crystal; space group; system; functional; remark; result
PtTa; Pmma, orthorhombic; -; r2SCAN+rVV10; -; "density of states within about 0.2 eV of the Fermi level 0.742 states/eV per atom; mean Fermi velocity 4.241 10⁵ m/s"
Al2InIr3(110) surface; P4/mmm, tetragonal; 8.4 Å thick film; r2SCAN; -; density of states within about 0.2 eV of the Fermi level 0.543 states/eV per atom
MoV2CrN4; P3m1, trigonal; -; HSE06; -; density of states within about 0.2 eV of the Fermi level 0.323 states/eV per atom
LaAu2GaSn; P4/nmm; -; PBEsol; -; density of states within about 0.2 eV of the Fermi level 0.372 states/eV per atom
Sn6AuNi3(11-20) surface; R-3m, rhombohedral; 6.4 Å thick film; PBEsol; -; density of states within about 0.2 eV of the Fermi level 0.598 states/eV per atom
CoIr2Ti4(0001) surface; R-3m, rhombohedral; 13.8 Å thick film; HISS; -; "density of states within about 0.2 eV of the Fermi level 0.354 states/eV per atom; spin polarisation near the Fermi level 52.96 %; largest spin moment on one atom 1.858 μB"
Rh3W(100) surface; Pmmn, orthorhombic; 10.8 Å thick film; HISS; -; density of states within about 0.2 eV of the Fermi level 0.685 states/eV per atom
NbTi; -; (110) film, thickness ≈ 14 Å, Ta substituted for the outermost Nb; PBEsol; -; density of states within about 0.2 eV of the Fermi level 1.694 states/eV per atom
MgMnCu2S4; I-42m; (100) surface, 10.6 Å film; PBEsol; -; "density of states within about 0.2 eV of the Fermi level 0.286 states/eV per atom; spin polarisation near the Fermi level 99.25 %; largest spin moment on one atom 3.520 μB"
Ni3La3Ge2(010) surface; Cmcm, orthorhombic; 10.3 Å thick film; r2SCAN+rVV10; -; density of states within about 0.2 eV of the Fermi level 0.680 states/eV per atom
CuPd3Fe(100) surface; Cmcm, orthorhombic; 7.8 Å thick film; PBEsol; doubtful; "density of states within about 0.2 eV of the Fermi level 0.713 states/eV per atom; spin polarisation near the Fermi level -52.39 %"
CrHf2B6(10-10) surface; P6/mmm, hexagonal; 9.2 Å thick film; HSE06; -; "density of states within about 0.2 eV of the Fermi level 0.252 states/eV per atom; spin polarisation near the Fermi level -29.60 %; largest spin moment on one atom 2.450 μB"
PtIr2Fe(100) surface; I-4m2, tetragonal; 3.8 Å thick film; BLYP; -; "density of states within about 0.2 eV of the Fermi level 1.150 states/eV per atom; spin polarisation near the Fermi level -10.16 %; largest spin moment on one atom 3.166 μB"
Ni2Co3Fe2; -; (100) film, ca. 8 Å thick, in the ordered crystal's own setting, outermost Fe sites occupied by Ru; HSE06; -; "density of states within about 0.2 eV of the Fermi level 0.284 states/eV per atom; spin polarisation near the Fermi level -34.13 %; largest spin moment on one atom 3.224 μB"
PdGeBi(001) surface; C2/m, monoclinic; 15.0 Å thick film; HSE06; -; density of states within about 0.2 eV of the Fermi level 0.374 states/eV per atom
CuSr2Ge2(010) surface; C2/m, monoclinic; 8.7 Å thick film; HSE06; -; density of states within about 0.2 eV of the Fermi level 0.445 states/eV per atom